Simulation summary

Formula  System  Theory  Remark  Initial-state O 1s binding-energy shift (relative to its element's mean in the defect-free film) [eV]  Initial-state O 1s binding-energy shift (relative to the same atom without the defect) [eV]
a-InGaZnO4 cooled at a rate of 3 × 10¹² K/s  O atom (bonded to 4 In; 3.82 Å from the defect) at interstitial H (charge +1; as a hydroxyl; nearest metals Ga at 2.3 Å, Ga at 2.6 Å, In at 2.8 Å, In at 3.1 Å and In at 3.1 Å)  r²SCAN  not checked against measurements; a learned potential made the glass; without the cell's charged background, about 0.2 eV higher per unit of positive charge; with the core hole its sign may differ  0.12  0.09